At the r²SCAN+rVV10 level, PtRh5Te12 (C2/m) shows an occupation n_5p per Te atom of 4.1 and a tellurium 5p band centre (filled states only, Fermi level at zero) of -3.14 eV.
At the r²SCAN shifted to the HSE06 gap level, double perovskite Ca2ScSbO6 shows a refractive index along c* at a wavelength of 589 nm of 1.92, a b-axis refractive index at 589 nm of 1.93 and a refractive index at 589 nm for light polarized along a of 1.93.